DFT results

With PBEsol on HSE06 geometries, we obtain for an O vacancy with added F (charge +1; 2.6 Å into the amorphous InGaZnO4 from the interface; nearest its centre are F at 0.0 Å, Ga at 1.9 Å and In at 2.3 Å) in a stack of amorphous HfO2 film on amorphous InGaZnO4 (remark: atoms' shifts narrowly missed their lab check; one small model of the interface; includes a wider rearrangement of the stack) an initial-state Ga 2p binding-energy shift caused by the defect (one atom 1.9 Å from the defect's centre) of 0.60 eV, an initial-state In 3d binding-energy shift caused by the defect (one atom 2.3 Å from the defect's centre) of 0.29 eV, an initial-state In 3d binding-energy shift caused by the defect (one atom 2.4 Å from the defect's centre) of 0.38 eV, an initial-state O 1s binding-energy shift caused by the defect (one atom 2.7 Å from the defect's centre) of 0.30 eV, an initial-state O 1s binding-energy shift caused by the defect (one atom 2.8 Å from the defect's centre, the lower in value of 2 sorts there) of 0.24 eV and an initial-state O 1s binding-energy shift caused by the defect (one atom 2.8 Å from the defect's centre, the higher in value of 2 sorts there) of 0.42 eV. Calculations on As on N's site in wurtzite AlN (space group P63mc) (charge +2, spin 1, about Cs symmetry, nucleus: Al with 4 N at 1.85 to 2.15 Å, 1 As at 2.49 Å and 3 Al at 2.62 Å, 2.49 Å from the atom with the most spin) with PBEsol on HSE06 geometries (remark: the isotropic part lacks core polarization) yield an isotropic ²⁷Al hyperfine coupling a of -8.62 MHz and an axial ²⁷Al hyperfine coupling b (A∥ = a + 2b) of 1.97 MHz. Calculations on an O atom (in CH3O2; bonded to H and C) of reacted HCOOH (turned into CH3O2 (with H from the slab, on Si)) on H-terminated Si(100)-(2×1) (one H per dimer atom) (surface coverage 0.85 nm⁻²) with PBEsol ΔSCF on r²SCAN+rVV10 geometries (remark: not checked against measurements; other products may be lower) yield a core-level O 1s binding-energy shift (relative to O bonded to H and C in gaseous HCOOH) of -3.19 eV. With HISS, we obtain for a S substitutional on N in beta-silicon nitride (3-coordinate N site, mean N–Si bond length 1.73 Å, spin-only moments 0 μB (charge +1) and 1 μB (charge 0)) (remark: one charge is never the lowest (negative U)) a mass-weighted displacement ΔQ between the charge states (+1/0) of 4.65 amu^½ Å and a largest displacement of an atom between the charge states (+1/0) of 0.81 Å.